the activated complex through which Si(CH3)2(OCH3)2 and Al(CH3)3 exchange ligands in the gas phase to form Si(CH3)3(OCH3) and Al(CH3O)(CH3)2 (on the singlet surface) was studied in ωB97X-D3(BJ), where its breaking silicon–oxygen bond distance equals 1.85 Å, its bond order (Mayer) of the Si–O bond undergoing cleavage equals 0.65, its breaking aluminum–carbon bond distance equals 2.10 Å, its bond order (Mayer) of the Al–C bond undergoing cleavage equals 0.57, its Si···C separation in the nascent bond equals 2.25 Å and its Mayer bond order (MBO) of the Si–C bond being formed equals 0.58. Within PBEsol on r²SCAN geometries, vacancy-assisted Ta migration in trigonal Al3Ni2 in #164 (Ni-substitutional, in a pair with V_Ni, rich limits at Δμ_i = 0 or zero vacancy formation energy, whichever is reached first, without other compounds) (remark: the same calculation in r2SCAN missed its lab check; may not be converged with the cell's size; an upper bound; diffusion in real samples may be far faster) is found to have an E_a for diffusion, equilibrium c_v, Ni-rich of 2.89 eV and an E_a for diffusion, equilibrium c_v, Al-rich of 1.34 eV.